CdI2 (cadmium(II) iodide), thallium at the cadmium position in a sheet, 1 of 12 replaced | DFT (PBE) | electron affinity: 5.7 eV
(110) chalcopyrite copper gallium selenide surface, d_slab = 5.9 Å | DFT (PBEsol) | surface energy: 0.4 J/m²
(010) Ge1 Si1 Ti1 surface (No. 43), d_slab = 10.7 Å | DFT (PBEsol) | density of states within about 0.2 eV of the Fermi level: 0.643 states/eV per atom
ordered Sn0.5Ge0.5Bi2Te4 (No. 12), two-dimensional (2D) nanosheet, 2 ML | HSE06@PBE | calculated band gap: 0.9 eV